Simulation summary

crystal	symmetry	system	method	remark	result
Ga2O3 grown at 800 °C (anion share 1) with Mg at a doping level of 10^15 cm⁻³	-	-	HSE (33% exact exchange) with charged-cell correction	-	acceptor level 1.25 eV
Ba in 10 nm of Ga25In11N36	-	-	VASP (PBE)	-	level above the valence edge 0.4926 eV; log10 of the SRH lifetime -4.36 s; log10 of the internal quantum efficiency at 10 A/cm² 1.93 %
CsAuH2	P4/mmm	-	r2SCAN meta-GGA	-	electronic permittivity by r2SCAN 3.56
NaNbTe2	P63/mmc	-	r2SCAN+rVV10	-	net moment 0.0 μB/atom
CaSiN2	P212121	-	PBEsol, at the ground state's structure	-	estimated depth of Ce³⁺'s 5d level below the conduction band 1.49 eV
Ba2H2Te	P-3m1	-	r2SCAN meta-GGA	-	energy of formation -1.2 eV/atom
Ba2PdPt2	Cmce	(010) surface	r2SCAN meta-GGA	-	adsorption energy of N by the try's functional 0.81 eV
vacancy (CN = 4 site) neighboring La (HfO2 host, Δμ(O) = −2.4 eV)	-	-	our DFT code (r2SCAN, Freysoldt)	Fermi level 2 eV below the conduction edge	formation energy 4.28 eV